1. substitutional F at the O site in a-InGaZnO with In:Ga:Zn = 2:2:1, at an O site originally bonded to In at 2.10 Å, In at 2.11 Å, In at 2.16 Å, In at 2.65 Å: DD-PBE0 (remark: a learned potential made the glass; not checked against measurements; one site in one model; one of its charges may have a lower form; includes a lasting rearrangement of the glass) E_CBM - E(+1/-1) 0.01 eV